Calculated properties

1. Cs2MnSnTe4 [Fddd], +1.2% uniaxial strain along [010]: PBE average electron effective mass 0.35 m_0
2. AlB2N3 [P63/mmc], at 6 GPa: PBEsol+D3(BJ) average electron effective mass 0.44 m_0
3. GaAl₃Sb₄ [P4̄m2], at p = 2 GPa: LDA (remark: doubtful) average electron effective mass 0.14 m_0
4. YSc₃Al₄N₈ [R3̄m]: PBE average electron effective mass 0.36 m_0
5. SnGeSi₁₄ [P4̄m2]: r2SCAN average electron effective mass 0.27 m_0
6. SnPtS₄ [P3̄m1]: AM05 average electron effective mass 0.40 m_0
7. W₂TeO₉ [Cmmm], at p = 5 GPa: PBE (remark: doubtful) average electron effective mass 0.26 m_0
8. TiSi₃O₈ [R3m], shear strain of +2.25% between the [0001] and [11̄00] directions: LDA (remark: doubtful: the differences between the cells may be largely numerical noise or rounding) average electron effective mass 4.38 m_0